DFT-LDA run on Ir5PtSc6 (Cmmm), (010) surface plane, 19.9 Å thick film finished: computed band gap = 0.00 eV
HSE06 hybrid DFT run on HSSc (P-6m2) finished: computed band gap = 1.69 eV
HSE06 hybrid DFT run on NiPd3Zn2 (Cmmm), (010) surface plane, 19.0 Å thick film finished: computed band gap = 0.00 eV
HSE06 hybrid DFT run on Ge2Si3Sn (Cm), (010) surface plane, H-passivated thin film, t = 4.0 Å finished: computed band gap = 2.61 eV
r2SCAN meta-GGA run on Fe13Ge3 (Pm-3m) finished: computed band gap = 0.00 eV
DFT (PBEsol) run on CdHgS3Zn (C2) finished: computed band gap = 0.75 eV
HSE06+D3 run on ordered W0.5Mo0.5S1.5Te0.5 (Pm) finished: computed band gap = 1.19 eV
HSE06 hybrid DFT run on Pd2ScY, (110)-cut slab, thickness: approx. 7 Å finished: computed band gap = 0.00 eV
DFT-LDA run on NiRhTa (C2) finished: computed band gap = 0.00 eV
HSE06+D3(BJ) run on AsSb7 (Fmm2) finished: computed band gap = 0.00 eV
WC run on Ge2Si (C2), (100) surface plane, H-passivated thin film, t = 8.3 Å finished: computed band gap = 1.56 eV
r2SCAN meta-GGA run on Ti2FeIn, (110) film, about 8 Å thick (on the ordered crystal's own axes), with Ga for the outermost In finished: computed band gap = 0.00 eV
PBEsol+DMFT run on Co2PtRh (I-4m2), (100) surface plane, 5.5 Å thick film finished: computed band gap = 0.00 eV
HSEsol run on BaGe3Pd, (100)-cut slab, approx. thickness 9 Å, Pt instead of the outermost Pd finished: computed band gap = 0.00 eV
r2SCAN meta-GGA run on Ir5Sc4Ti (P4/mmm) finished: computed band gap = 0.00 eV
vdW-DF3-opt1 run on Nb2C (niobium subcarbide) (Pnma) finished: computed band gap = 0.00 eV [observed: NbC0.5 (alloy, orthorhombic): band gap 0 eV (a metal, no gap)]
r2SCAN meta-GGA run on Sc2SbTe (P4/mmm), (110) surface, 8.7 Å film finished: computed band gap = 0.00 eV
DFT (PBEsol) run on Ag3Cu4 (I4/mmm), (100) surface plane, 5.7 Å thick film finished: computed band gap = 0.00 eV
HSE06 hybrid DFT run on Cd2ZnS3 (P63mc) finished: computed band gap = 2.39 eV
r2SCAN meta-GGA run on Ge3Se4 (C2/m), (110) surface plane, 10.7 Å thick film finished: computed band gap = 0.00 eV
HSE06 hybrid DFT run on C3Hf2Ta2 (R3m) finished: computed band gap = 0.00 eV
HSE12 run on AuCuLa2 (Pmn21) finished: computed band gap = 0.00 eV
HSE06 hybrid DFT run on Zr2ZnAl (I4/mmm), (100) surface, 4.3 Å film finished: computed band gap = 0.00 eV
HSE06 hybrid DFT run on filled beta-Mn-type Mo3NPt2, (001) surface plane, 3.4 Å thick film finished: computed band gap = 0.00 eV
PBEsol+DMFT run on Si2VZr2 (P4/mbm), (100) surface plane, 6.6 Å thick film finished: computed band gap = 0.00 eV
HSE06 hybrid DFT run on Hf4MoPd3 (P4/mmm), (110) surface plane, 4.6 Å thick film finished: computed band gap = 0.00 eV
HSEsol run on FeLaMnSi2 (I-4m2), (100) surface plane, 4.0 Å thick film finished: computed band gap = 0.00 eV
BLYP run on CuLaZr (Cmcm), (001) surface plane, 9.9 Å thick film finished: computed band gap = 0.00 eV
GW (G₀W₀@r2SCAN) run on MgO6TaV (Cm) finished: computed band gap = 4.37 eV
HSE06 hybrid DFT run on Fe2Ir (Cmcm), (010) surface plane, 13.2 Å thick film (remark: not the ground state) finished: computed band gap = 0.00 eV
r2SCAN+D3(BJ) run on S3Se5Sn3Ti (Pm), 2D form, number of layers: 2 finished: computed band gap = 0.46 eV
HSE12s run on Bi2F12Mg (P-1), 2D form, number of layers: 1 finished: computed band gap = 5.52 eV